Computed values

Within r2SCAN+rVV10, C10H9O3N2Cl·H2O in #1 is found to have an energy separation between the two highest valence bands of 0.21 eV.
MnNi6As in #123 was studied in DFT (r2SCAN), where its hyperbolic window width equals 0.00 eV and its mean ε2 over 800–2500 nm (interband only, no Drude term) equals 44.
Within DFT (r2SCAN), Sc5Ni4Au in #123 is found to have an interband ε2 at 3 eV of 11 and an interband ε2 at 5 eV of 10.
K4SI2 in I4/mmm was studied in hybrid DFT (HSE06), where its theoretical direct band gap equals 2.49 eV, its theoretical E_gap with SO coupling equals 2.45 eV and its theoretical direct gap Eg,dir with spin-orbit coupling included equals 2.45 eV.
Within DFT (r2SCAN), Pd6PtAg5 in #71 is found to have an ωp of 4.18 eV, an RMS Fermi velocity of 3.95 ×10⁵ m/s, a resistivity–mean free path product (ρλ) of 13.4 ×10⁻¹⁶ Ω m², a minimum unscreened plasma frequency of 3.76 eV, a maximum plasma frequency of 4.53 eV and an electrical resistivity times electron mean free path (ρ·λ) for transport along the best axis of 11.4 ×10⁻¹⁶ Ω m².
Chevrel-phase SrMo6Se8 was studied in DFT (r2SCAN), where its Bader volume averaged over Sr sites equals 19.4 Å3, its Bader volume averaged over Mo sites equals 14.3 Å3 and its Bader volume averaged over Se sites equals 27.7 Å3.
Mg3In2Sn6 in P-1 was studied in DFT (r2SCAN), where its atomic volume equals 25.5 Å3/atom.
Within DFT (r2SCAN), K4Al2Nb11O20F in #139 is found to have an effective mass of electrons of 4.10 m0.
Rb3CrF7 in #127 was studied in r2SCAN+U, where its K/μ equals 2.16, its vl equals 3.54 km s⁻¹, its shear wave velocity equals 1.89 km s⁻¹, its vm equals 2.11 km s⁻¹, its Debye temperature (ΘD) equals 244 K and its minimal lattice thermal conductivity (k_min) equals 0.61 W/(m·K).
FePt3Zn in C2/c was studied in r2SCAN with spin–orbit coupling, where its Fe orbital magnetic moment (spin quantization axis along b) equals 0.071 Bohr magnetons and its μ_orb of Fe (spins ∥ [1 0 0.57]) equals 0.041 Bohr magnetons.
K2Am2Ti3O10 in #42 was studied in DFT (r2SCAN), where its Am-projected spin moment magnitude from a calculation with spin-orbit coupling equals 5.42 Bohr magnetons and its total spin mag. moment incl. SO coupling equals 11.68 μB per formula unit.
Al(NH3)2I3 in #12 was studied in r2SCAN+rVV10, where its Bader volume averaged over Al sites equals 5.0 Å3, its Bader volume averaged over N sites equals 15.5 Å3, its Bader volume averaged over H sites equals 3.9 Å3 and its Bader volume averaged over I sites equals 48.5 Å3.
Within DFT (r2SCAN), La2Au3Zn4In in #115 is found to have a (ρλ)_max (worst transport axis) of 29.7 ×10⁻¹⁶ Ω m².
LuPt2Be in #63 was studied in DFT (r2SCAN), where its N(EF) including spin-orbit coupling equals 0.29 per eV per atom and its atomization energy per atom with SOC equals 5.65 eV/atom.
Within DFT (r2SCAN), ScMgZr6 in Amm2 is found to have a CIELAB lightness L* of 81, an a* of -1, a b* (CIELAB color) of 0.00 and a CIELAB chroma of 1.
PbNiPdO4 in #74 was studied in r2SCAN+U, where its average QTAIM charge of Pb equals 1.42 e, its average QTAIM charge of Ni equals 1.31 e, its average QTAIM charge of Pd equals 1.42 e and its average QTAIM charge of O equals -1.04 e.